Computed values

When the aqueous protolytic equilibrium [Ru(NH3)3(H2O)3]²⁺ ⇄ [Ru(NH3)3(OH)(H2O)2]⁺ + H⁺ is calculated with PBE0-D3(BJ)/SMD//B3LYP-D4 with no outer waters and a literature proton hydration energy (remark: the same calculation in ωB97M-V/SMD missed its lab check; the method's mean absolute error on like measurements is 4.1 log units), the ionisation constant pKa at 25 °C is 15.8.

We ran DLPNO-CCSD(T)/CBS//B3LYP-D4 plus ωB97M-V/SMD solvation with no outer waters and a literature proton hydration energy on the aqueous equilibrium [PdCl2(H2O)2] ⇌ [PdCl2(OH)(H2O)]⁻ + H⁺ (remark: the same calculation in ωB97M-V/SMD missed its lab check; the method's mean absolute error on like measurements is 4.4 log units) and found that its ionisation constant pKa at 25 °C is 7.2.

We ran DLPNO-CCSD(T)/CBS//B3LYP-D4 plus ωB97M-V/SMD solvation with no outer waters and a literature proton hydration energy on the aqueous-phase reaction H4P2O7 = H3P2O7⁻ + H⁺ (ligand, in any protonation state: pyrophosphate) (remark: the same calculation in ωB97M-V/SMD missed its lab check; the method's mean absolute error on like measurements is 3.2 log units) and found that its ionisation constant pKa at 25 °C is -1.7.

We ran r²SCAN-D4/SMD//B3LYP-D4 with no outer waters and a literature proton hydration energy on the aqueous equilibrium [Ce(SO4)2(H2O)5] ⇌ [Ce(SO4)2(OH)(H2O)3]⁻ + H2O + H⁺ (ligand, in any protonation state: sulfate) (remark: the same calculation in ωB97M-V/SMD missed its lab check; the method's mean absolute error on like measurements is 4.0 log units) and found that its ionisation constant pKa at 25 °C is 0.0.

When the aqueous-phase reaction Sb(C3H2O4)(OH)(H2O) + H2O → Sb(C3H2O4)(OH)2(H2O)⁻ + H⁺ (ligand, in any protonation state: malonate) is calculated with ωB97M-V/SMD//B3LYP-D4 with no outer waters and a literature proton hydration energy (remark: this method missed its lab check; the method's mean absolute error on like measurements is 4.1 log units), the ionisation constant pKa at 25 °C is 4.9 and the ΔG°_rxn(25 °C) is 28.2 kJ/mol.

We ran r²SCAN-D4/SMD//B3LYP-D4 with 12 explicit outer waters on the aqueous equilibrium [Ge(C2H4NO2)(OH)3(H2O)] ⇌ [Ge(C2H4NO2)(OH)4]⁻ + H⁺ (ligand, in any protonation state: glycinate) (remark: the same calculation in ωB97M-V/SMD missed its lab check; the method's mean absolute error on like measurements is 2.6 log units) and found that its ionisation constant pKa at 25 °C is 2.4.

When the ionization of [GaCl3(H2O)] in water to its conjugate base [GaCl3(OH)]⁻ and H⁺ is calculated with ωB97M-V/C-PCM//B3LYP-D4 with no outer waters and a literature proton hydration energy (remark: the same calculation in ωB97M-V/SMD missed its lab check), the ionisation constant pKa at 25 °C is -6.3.

When the aqueous equilibrium [RuO3(OH)(H2O)]⁻ ⇌ [RuO3(OH)2]²⁻ + H⁺ is calculated with PBE0-D3(BJ)/SMD//B3LYP-D4 with no outer waters and a literature proton hydration energy (remark: the same calculation in ωB97M-V/SMD missed its lab check; the method's mean absolute error on like measurements is 4.1 log units), the ionisation constant pKa at 25 °C is 12.7.

We ran r²SCAN-D4/SMD//B3LYP-D4 with no outer waters and a literature proton hydration energy on the acid dissociation [Al(C3H2O4)(H2O)4]⁺ ⇌ [Al(C3H2O4)(OH)(H2O)3] + H⁺ in water (ligand, in any protonation state: malonate) (remark: the same calculation in ωB97M-V/SMD missed its lab check; the method's mean absolute error on like measurements is 4.0 log units) and found that its ionisation constant pKa at 25 °C is 2.6.

We ran LC-ωPBE-D3(BJ)/SMD//B3LYP-D4 with no outer waters and a literature proton hydration energy on the aqueous equilibrium HP2O7³⁻ ⇌ P2O7⁴⁻ + H⁺ (ligand, in any protonation state: pyrophosphate) (remark: the same calculation in ωB97M-V/SMD missed its lab check; the method's mean absolute error on like measurements is 3.8 log units) and found that its ionisation constant pKa at 25 °C is 16.3.

We ran ωB97M-V/C-PCM//B3LYP-D4 with no outer waters and a literature proton hydration energy on [VO2(C3H4O4)(H2O)3]⁺ = [VO(C3H2O4)(OH)(H2O)2] + H2O + H⁺ (aqueous) (ligand, in any protonation state: malonate) (remark: the same calculation in ωB97M-V/SMD missed its lab check) and found that its ionisation constant pKa at 25 °C is -9.8.

We ran ωB97M-V/SMD//B3LYP-D4 with no outer waters and a literature proton hydration energy on the aqueous equilibrium [Zn(CH2N5)(H2O)5]⁺ ⇌ [Zn(CH2N5)(OH)(H2O)2] + 2 H2O + H⁺ (ligand, in any protonation state: 5-aminotetrazolate) (remark: this method missed its lab check; the method's mean absolute error on like measurements is 4.1 log units) and found that its ionisation constant pKa at 25 °C is 6.5 and its ΔG°_rxn(25 °C) is 37.1 kJ/mol.

We ran LC-ωPBE-D3(BJ)/SMD//B3LYP-D4 with no outer waters and a literature proton hydration energy on the aqueous protolytic equilibrium [Al(C2H3O2)(H2O)5]²⁺ ⇄ [Al(C2H3O2)(OH)(H2O)4]⁺ + H⁺ (ligand, in any protonation state: acetate) (remark: the same calculation in ωB97M-V/SMD missed its lab check; the method's mean absolute error on like measurements is 4.1 log units) and found that its ionisation constant pKa at 25 °C is 2.8.

We ran PBE0-D3(BJ)/SMD//B3LYP-D4 with no outer waters and a literature proton hydration energy on the aqueous equilibrium C7H6NO4⁺ ⇌ C7H5NO4 + H⁺ (ligand, in any protonation state: dipicolinate) (remark: the same calculation in ωB97M-V/SMD missed its lab check; the method's mean absolute error on like measurements is 3.8 log units) and found that its ionisation constant pKa at 25 °C is -2.6.

We ran PBE0-D3(BJ)/SMD//B3LYP-D4 with 12 explicit outer waters on the aqueous equilibrium [YF4(H2O)3]⁻ ⇌ [YF4(OH)(H2O)]²⁻ + H2O + H⁺ (remark: the same calculation in ωB97M-V/SMD missed its lab check; the method's mean absolute error on like measurements is 2.2 log units) and found that its ionisation constant pKa at 25 °C is 7.4.

We ran ωB97M-V/SMD//B3LYP-D4 with 12 explicit outer waters plus a DLPNO-CCSD(T) correction found without them on the ionization of [Hf(C6H4O2)(OH)2(H2O)2] in water to its conjugate base [Hf(C6H4O2)(OH)3(H2O)]⁻ and H⁺ (ligand, in any protonation state: catecholate) (remark: the same calculation in ωB97M-V/SMD missed its lab check; the method's mean absolute error on like measurements is 1.9 log units) and found that its ionisation constant pKa at 25 °C is 6.1.

When [Co(H2O)6]³⁺(aq) ⇌ [Co(OH)(H2O)5]²⁺(aq) + H⁺(aq) is calculated with ωB97M-V/SMD//B3LYP-D4 with no outer waters and a literature proton hydration energy (remark: this method missed its lab check; the method's mean absolute error on like measurements is 4.1 log units), the ionisation constant pKa at 25 °C is -7.5 and the ΔG°_rxn(25 °C) is -42.9 kJ/mol.

When the aqueous protolytic equilibrium [Pt(OH)2(H2O)4]²⁺ ⇄ [Pt(OH)3(H2O)3]⁺ + H⁺ is calculated with r²SCAN-D4/SMD//B3LYP-D4 with 12 explicit outer waters (remark: the same calculation in ωB97M-V/SMD missed its lab check; the method's mean absolute error on like measurements is 2.6 log units), the ionisation constant pKa at 25 °C is -2.6.

When the solution-phase equilibrium [VO2Cl(OH)]⁻ ⇄ [VO3Cl]²⁻ + H⁺ (solvent: water) is calculated with ωB97M-V/C-PCM//B3LYP-D4 with no outer waters and a literature proton hydration energy (remark: the same calculation in ωB97M-V/SMD missed its lab check), the ionisation constant pKa at 25 °C is 15.7.

We ran ωB97M-V/SMD//B3LYP-D4 with 12 explicit outer waters plus a DLPNO-CCSD(T) correction found without them on the solution-phase equilibrium [AsO(OH)2]⁻ ⇄ [AsO2(OH)]²⁻ + H⁺ (solvent: water) (remark: the same calculation in ωB97M-V/SMD missed its lab check; the method's mean absolute error on like measurements is 1.9 log units) and found that its ionisation constant pKa at 25 °C is 13.4.

When the aqueous-phase reaction AsCl2(OH) + H2O → AsCl2(OH)2⁻ + H⁺ is calculated with r²SCAN-D4/SMD//B3LYP-D4 with no outer waters and a literature proton hydration energy (remark: the same calculation in ωB97M-V/SMD missed its lab check; the method's mean absolute error on like measurements is 4.0 log units), the ionisation constant pKa at 25 °C is 1.2.

We ran ωB97M-V/SMD//B3LYP-D4 with 12 explicit outer waters plus a DLPNO-CCSD(T) correction found without them on the loss of H⁺ from the C6H6NO2⁺ cation to give neutral C6H5NO2 in water (ligand, in any protonation state: picolinate) (remark: the method's mean absolute error on like measurements is 1.0 log units) and found that its ionisation constant pKa at 25 °C is 1.1.

When the loss of H⁺ from the monoanion C7H4NO4⁻ to form the dianion C7H3NO4²⁻ in water (ligand, in any protonation state: dipicolinate) is calculated with ωB97M-V/SMD//B3LYP-D4 with no outer waters and a literature proton hydration energy (remark: this method missed its lab check; the method's mean absolute error on like measurements is 3.0 log units), the ionisation constant pKa at 25 °C is 8.4 and the ΔG°_rxn(25 °C) is 48.2 kJ/mol.

When the solution-phase equilibrium [WO2F3(H2O)]⁻ ⇄ [WO2F3(OH)]²⁻ + H⁺ (solvent: water) is calculated with PBE0-D3(BJ)/SMD//B3LYP-D4 with no outer waters and a literature proton hydration energy (remark: the same calculation in ωB97M-V/SMD missed its lab check; the method's mean absolute error on like measurements is 4.1 log units), the ionisation constant pKa at 25 °C is 9.0.

We ran ωB97M-V/SMD//B3LYP-D4 with no outer waters and a literature proton hydration energy on the acid dissociation [PtCl(H2O)3]⁺ ⇌ [PtCl(OH)(H2O)2] + H⁺ in water (remark: this method missed its lab check; the method's mean absolute error on like measurements is 4.1 log units) and found that its ionisation constant pKa at 25 °C is -0.6 and its ΔG°_rxn(25 °C) is -3.5 kJ/mol.

When [Y(OH)3(H2O)4] = [Y(OH)4(H2O)2]⁻ + H2O + H⁺ in water is calculated with ωB97M-V/SMD//B3LYP-D4 with 12 explicit outer waters (remark: this method missed its lab check; the method's mean absolute error on like measurements is 1.6 log units), the ionisation constant pKa at 25 °C is 11.7 and the ΔG°_rxn(25 °C) is 66.6 kJ/mol.

When the addition of H2O to [VO2Cl2]⁻ with loss of H⁺ to form [VO2Cl2(OH)]²⁻ in aqueous media is calculated with ωB97M-V/C-PCM//B3LYP-D4 with no outer waters and a literature proton hydration energy (remark: the same calculation in ωB97M-V/SMD missed its lab check), the ionisation constant pKa at 25 °C is 10.0.

When [Ag(C2H3N3)(H2O)2]⁺ = [Ag(C2H2N3)(H2O)] + H2O + H⁺ (aqueous) (ligand, in any protonation state: 1,2,4-triazole) is calculated with LC-ωPBE-D3(BJ)/SMD//B3LYP-D4 with no outer waters and a literature proton hydration energy (remark: the same calculation in ωB97M-V/SMD missed its lab check; the method's mean absolute error on like measurements is 4.1 log units), the ionisation constant pKa at 25 °C is 9.7.

When [Cu(C2O4)(H2O)4] = [Cu(C2O4)(OH)(H2O)2]⁻ + H2O + H⁺ in water (ligand, in any protonation state: oxalate) is calculated with PBE0-D3(BJ)/SMD//B3LYP-D4 with 12 explicit outer waters (remark: the same calculation in ωB97M-V/SMD missed its lab check; the method's mean absolute error on like measurements is 2.2 log units), the ionisation constant pKa at 25 °C is 7.0.

When the aqueous equilibrium [Ta(C6H6O7)(OH)3(H2O)] ⇌ [Ta(C6H5O7)(OH)3]⁻ + H2O + H⁺ (ligand, in any protonation state: citrate) is calculated with ωB97M-V/SMD//B3LYP-D4 with no outer waters and a literature proton hydration energy (remark: this method missed its lab check; the method's mean absolute error on like measurements is 4.1 log units), the ionisation constant pKa at 25 °C is -3.3 and the ΔG°_rxn(25 °C) is -19.0 kJ/mol.

We ran ωB97M-V/SMD//B3LYP-D4 with no outer waters and a literature proton hydration energy on the acid dissociation [In(C2H6O7P2)(H2O)4]⁺ ⇌ [In(C2H6O7P2)(OH)(H2O)3] + H⁺ in water (ligand, in any protonation state: 1-hydroxyethane-1,1-diphosphonate) (remark: this method missed its lab check; the method's mean absolute error on like measurements is 4.1 log units) and found that its ionisation constant pKa at 25 °C is 1.1 and its ΔG°_rxn(25 °C) is 6.0 kJ/mol.

When the aqueous-phase reaction C6H5NO2 = C6H4NO2⁻ + H⁺ (ligand, in any protonation state: picolinate) is calculated with ωB97M-V/SMD//B3LYP-D4 with no outer waters and a literature proton hydration energy (remark: this method missed its lab check; the method's mean absolute error on like measurements is 3.0 log units), the ionisation constant pKa at 25 °C is 5.9 and the ΔG°_rxn(25 °C) is 33.4 kJ/mol.